DFT results

Crystal	System	Theory	Result
transition state for the gas-phase protolysis reaction HfI$_4$ + HCl → HfClI$_3$ + HI	singlet PES	ωB97X-D3(BJ)	absolute value of the imaginary frequency 458 cm⁻¹; Σq_Hirshfeld (atoms of reactant 1) 0.00 e
transition state of the gas-phase oxidative addition Ru(acac)2(CO) + HCl → RuH(acac)2Cl(CO)	singlet path; acac: acetylacetonate	ωB97X-D3(BJ)	absolute value of the imaginary frequency 214 cm⁻¹; bond length d_C–H of the additional bond between the two reacting species 1.40 Å; Mayer bond order of the extra carbon–hydrogen bond connecting the two reactant fragments 0.34; Σq_Hirshfeld (atoms of reactant 1) 0.29 e
transition state of the gas-phase oxidative addition RhCp + CH3OH → RhH(CH3O)Cp	on the triplet potential energy surface	ωB97X-D3(BJ)	absolute value of the imaginary frequency 1182 cm⁻¹; Σq_Hirshfeld (atoms of reactant 1) 0.14 e; net spin population on the first reactant fragment 1.72
the transition state of the gas-phase protolysis SiH3N(CH3)2 + HCOOH → SiH3OCHO + HN(CH3)2	singlet path	ωB97X-D3(BJ)	absolute value of the imaginary frequency 724 cm⁻¹; Σq_Hirshfeld (atoms of reactant 1) 0.23 e
first-order saddle point on the gas-phase potential energy surface for NH$_3$ + Si(OH)(OSiH$_3$)$_3$ → H$_2$O + Si(NH$_2$)(OSiH$_3$)$_3$	singlet path; second reactant: a molecular model of a lone silanol; surface modeled: silica	ωB97X-D3(BJ)	absolute value of the imaginary frequency 204 cm⁻¹; Σq_Hirshfeld (atoms of reactant 1) 0.40 e
transition state of the gas-phase abstraction Ru(PhEt)(chd) + CH3 → Ru(cyclo[C(CHCH3)CHCHCHCHCH])(chd) + CH4	doublet path; PhEt: ethylbenzene, chd: 1,3-cyclohexadiene	ωB97X-D3(BJ)	absolute value of the imaginary frequency 1730 cm⁻¹; Σq_Hirshfeld (atoms of reactant 1) 0.01 e; net spin population on the first reactant fragment 0.47
transition state of the gas-phase abstraction MoO2(acac)2 + H → MoO2(CH3C(O)CHC(CH2)O)(acac) + H2	doublet path; acac: acetylacetonate	ωB97X-D3(BJ)	absolute value of the imaginary frequency 1463 cm⁻¹; Σq_Hirshfeld (atoms of reactant 1) -0.01 e; net spin population on the first reactant fragment 0.56
gas-phase MoCl$_4$ + SiH$_3$ → MoCl$_3$ + SiH$_3$Cl abstraction transition state	quartet path	ωB97X-D3(BJ)	absolute value of the imaginary frequency 152 cm⁻¹; bond length d_Mo–Si of the additional bond between the two reacting species 2.75 Å; Mayer bond order of the extra molybdenum–silicon bond connecting the two reactant fragments 0.43; Σq_Hirshfeld (atoms of reactant 1) -0.08 e; net spin population on the first reactant fragment 2.75